First-principles data

| Formula | Case | Functional | Remark | Result |
|---|---|---|---|---|
| O vacancy close to the o-HfO$_{2}$(100)/a-Al$_{2}$O$_{3}$ heterointerface | 4.6 Å into the orthorhombic HfO2 from interface 2, at a site bonded to 3 Hf | HSE06 hybrid DFT | one site in one model; this method missed its lab check | frozen-geometry +2 → +1 transition level above the valence-band top of orthorhombic HfO$_{2}$ 4.82 eV; ionic relaxation energy in charge state +1 after a vertical transition from charge state +2 1.21 eV; frozen-geometry +1 → +2 transition level above the valence-band top of orthorhombic HfO$_{2}$ 2.38 eV; ionic relaxation energy in charge state +2 after a vertical transition from charge state +1 1.24 eV; offset ΔQ of the potential energy minima in the configuration coordinate diagram, +2/+1 4.5 amu^½ Å |
| O vacancy close to the o-HfO$_{2}$(100)/a-SiO$_{2}$ heterointerface | 3.0 Å into the orthorhombic HfO2 from interface 2, at a site bonded to 4 Hf | HSE06 hybrid DFT | one site in one model; a metastable level; this method missed its lab check | frozen-geometry +1 → 0 transition level above the valence-band top of orthorhombic HfO$_{2}$ 5.11 eV; ionic relaxation energy in charge state 0 after a vertical transition from charge state +1 1.10 eV; frozen-geometry 0 → +1 transition level above the valence-band top of orthorhombic HfO$_{2}$ 2.83 eV; ionic relaxation energy in charge state +1 after a vertical transition from charge state 0 1.18 eV; offset ΔQ of the potential energy minima in the configuration coordinate diagram, +1/0 4.0 amu^½ Å |